| formula | case | method | remark | cross section at the 1st of 3 maxima in the O K-edge NEXAFS spectrum [Mb] | O K-edge XAS peak cross-section (peak 2 of 3) [Mb] | σ_peak (O K-edge XAS, peak 3 of 3) [Mb] |
|---|---|---|---|---|---|---|
| amorphous 3:2:1 indium-gallium-zinc oxide | O atom (neighbours Ga at 1.94 Å (which has 4 O), In at 2.13 Å (5 O), In at 2.17 Å (4 O), In at 2.24 Å (6 O)), no defects, quench #2, broadening = 1 eV, energy calibrated to expt. ZnO peak | LAK with a full core hole on r2SCAN geometries | not checked against measurements; a learned potential made the glass | 0.91 | 1.23 | 0.36 |
| amorphous InGaZnO4 (cooled at 3 K/ps) | O atom (neighbours Ga at 1.85 Å (which has 5 O), Zn at 1.92 Å (4 O), In at 2.22 Å (6 O)), defect-free, quenched sample 5, 1 eV broadening, energy scale calibrated to ZnO's measured peak | r2SCAN with half a core hole | not checked against measurements; a learned potential made the glass | 1.39 | 1.00 | 0.51 |